DFT results

rock salt NZr (space group Fm-3m), substitutional C impurity at the N site, 12.5% C-doped by PBEsol → density of states within about 0.4 eV of the Fermi level 0.309 states/eV per atom
GaAlAs2 (space group Pmn21), (100) surface, 12.2 Å film by r2SCAN → electron affinity 4.10 eV
HfO4Sn (space group Cmmm), neutral Hf-on-Sn antisite defect, +1.6% equibiaxial strain parallel to (100) ({110} of the underlying tetragonal lattice), 24-atom simulation cell, pure elements as reservoirs by MACE-MPA-0 (machine-learned potential) → formation energy -5.58 eV
Ni6MoSi6 (space group P6/mmm), (10-11) surface, 3.7 Å film by PBE → mean distance to the nearest neighbour 2.249 Å, distance between the film's outermost nuclei 4.244 Å, shortest distance between two atoms 2.179 Å